Q: What does r²SCAN give for Hf in solid solution in cubic TiRu (Pm-3m) (rich limits from the elemental reference phases or the onset of spontaneous vacancy formation, neglecting secondary compound phases) (remark: this method missed its lab check; may not be converged with the cell's size; this route is in doubt)?
A: The equilibrium activation energy of diffusion by Ru vacancies, from its most stable site (Ru-rich) is 10.90 eV and the equilibrium activation energy of diffusion by Ru vacancies, from its most stable site (Ti-rich) is 5.81 eV.